Computed values

We ran DD-PBE0 on HSE06 geometries on Y on the Hf site neighboring F on the O site (YHf–FO) in monoclinic HfO2 (charge -1, spin 1/2, on the O site with 3 Hf at a mean 2.08 Å, about C1 symmetry, nucleus: Hf with 7 O at 2.04 to 2.24 Å, 3.53 Å from the atom with the most spin) and found that its net spin on the atom (in its Voronoi cell) is 0.010 electrons.